(001) Ti2CoPd5 surface (Cmcm) by DFT-PBEsol -> specific surface energy 2.02 J m⁻²
Ba2MgIrO6 (P63mc) by DFT-r2SCAN -> ΔH_f -2.28 eV per atom